DFT results

baddeleyite-type HfO2, Ru-on-Hf substitution (RuHf), charge +2, spin 1, about C1 symmetry, nucleus: Hf with 7 O at 2.03 to 2.23 Å, 3.43 Å from the atom with the most spin by r2SCAN on HSE06 geometries (remark: hardly checked against measurements for such a metal; the isotropic part lacks core polarization) → isotropic hyperfine coupling constant of ¹⁷⁷Hf 5.83 MHz, b(¹⁷⁷Hf) in A∥ = a + 2b 0.93 MHz
ZrHfO4 (#7), La-on-Hf substitution (LaHf), polar orthorhombic phase, Hf and Zr in alternate (001) planes, charge +1, spin 1, about C1 symmetry, nucleus: Hf with 7 O at 2.02 to 2.25 Å, 7.2 Å from the atom with the most spin by hybrid DFT (HSE06) (remark: a lower, rearranged state exists; the defect's images may have set the spin's place; the isotropic part lacks core polarization) → isotropic hyperfine coupling constant of ¹⁷⁷Hf -12.6 MHz, b(¹⁷⁷Hf) in A∥ = a + 2b -0.45 MHz